First-principles data

* CoZr6Sb2 [P-62m]: PBE density ρ 7.36 g/cm³, decomposition energy ΔEd (compound minus competing phases) -57 meV/atom, cohesive energy 5.87 eV per atom, total density of states (TDOS) at EF 0.75 per eV per atom
* ordered RhI2.5Cl0.5 [Cc]: r2SCAN+rVV10 density ρ 5.86 g/cm³, decomposition energy ΔEd (compound minus competing phases) 13 meV/atom, cohesive energy 2.97 eV per atom
* scheelite-type NH4ReO4: r2SCAN+rVV10 density ρ 4.12 g/cm³, decomposition energy ΔEd (compound minus competing phases) -30 meV/atom, cohesive energy 4.50 eV per atom [lab value: density 3.97 g/cm³ (298 K)]
* Al2FeO4 spinel: PBE density ρ 4.17 g/cm³, decomposition energy ΔEd (compound minus competing phases) 71 meV/atom, cohesive energy 5.84 eV per atom, total density of states (TDOS) at EF 1.19 per eV per atom [lab value: density 4.265 g/cm³ (hercynite, spinel, 298 K, X-ray diffraction)]
* CaCO3 [R32]: r2SCAN density ρ 2.67 g/cm³, decomposition energy ΔEd (compound minus competing phases) 23 meV/atom, cohesive energy 6.05 eV per atom [lab value: CaCO3 (R-3c): cohesive energy 2850 kJ/mol (standard enthalpy of atomization); CaCO3 (calcite, R-3c): density 2.71 g/cm³ (298 K)]
* IrAgCs2F6 [Fm-3m]: r2SCAN density ρ 6.41 g/cm³, decomposition energy ΔEd (compound minus competing phases) 36 meV/atom, cohesive energy 3.83 eV per atom
* LiIO4 [Cmmm]: r2SCAN density ρ 4.92 g/cm³, decomposition energy ΔEd (compound minus competing phases) 176 meV/atom, cohesive energy 3.03 eV per atom
* AgSn3SbTe5 [P3m1]: r2SCAN+rVV10 density ρ 6.44 g/cm³, decomposition energy ΔEd (compound minus competing phases) 28 meV/atom, cohesive energy 3.08 eV per atom
* Cu3O4 [C2/m]: r2SCAN+rVV10 density ρ 5.94 g/cm³, decomposition energy ΔEd (compound minus competing phases) 52 meV/atom, cohesive energy 4.06 eV per atom, total density of states (TDOS) at EF 0.24 per eV per atom
* GaCuHf2Sb2 [P-4m2]: r2SCAN density ρ 9.78 g/cm³, decomposition energy ΔEd (compound minus competing phases) 263 meV/atom, cohesive energy 4.30 eV per atom, total density of states (TDOS) at EF 0.58 per eV per atom
* ZnMn [I4_122]: r2SCAN density ρ 7.07 g/cm³, cohesive energy 2.38 eV per atom, total density of states (TDOS) at EF 0.604 per eV per atom
* Fe4MnLi3O8 [P1]: r2SCAN density ρ 3.96 g/cm³, cohesive energy 4.92 eV per atom
* B2 ZnZr: r2SCAN+rVV10 density ρ 7.16 g/cm³, decomposition energy ΔEd (compound minus competing phases) -29 meV/atom, cohesive energy 4.16 eV per atom, total density of states (TDOS) at EF 0.15 per eV per atom
* OsTaGe [Ima2]: r2SCAN density ρ 15.89 g/cm³, cohesive energy 6.89 eV per atom, total density of states (TDOS) at EF 0.45 per eV per atom
* RhBa3H5 [I4/mcm]: r2SCAN density ρ 5.23 g/cm³, decomposition energy ΔEd (compound minus competing phases) 120 meV/atom, cohesive energy 3.06 eV per atom
* CdNa2F4 [Cmmm]: r2SCAN density ρ 3.71 g/cm³, cohesive energy 3.66 eV per atom
* IrCaO4 [P2/c]: r2SCAN density ρ 6.41 g/cm³, cohesive energy 5.06 eV per atom
* Zr3Te4I4 [P3m1]: r2SCAN+D4 density ρ 5.45 g/cm³, decomposition energy ΔEd (compound minus competing phases) 104 meV/atom
* CoCuY2O6 [P2_1/c]: r2SCAN+U density ρ 6.08 g/cm³, decomposition energy ΔEd (compound minus competing phases) 31 meV/atom
* MnS [P3m1]: r2SCAN density ρ 3.39 g/cm³, decomposition energy ΔEd (compound minus competing phases) -96 meV/atom, cohesive energy 4.21 eV per atom [lab value: MnS (Fm-3m): density 4.04 g/cm³ (293 K), cohesive energy 185 kcal/mol (six-coordinate structure)]
* Sn2ZnGd [P4/nmm]: r2SCAN density ρ 8.10 g/cm³, decomposition energy ΔEd (compound minus competing phases) 23 meV/atom, cohesive energy 3.48 eV per atom, total density of states (TDOS) at EF 0.36 per eV per atom
* 2H-NbLiSe2 [P6_3/mmc]: r2SCAN density ρ 5.87 g/cm³, cohesive energy 4.51 eV per atom
* BaSrC2O6 [Pmn2_1]: r2SCAN density ρ 4.05 g/cm³, cohesive energy 6.06 eV per atom
* NiHoC2 [Amm2]: r2SCAN density ρ 8.68 g/cm³, decomposition energy ΔEd (compound minus competing phases) -72 meV/atom, total density of states (TDOS) at EF 0.25 per eV per atom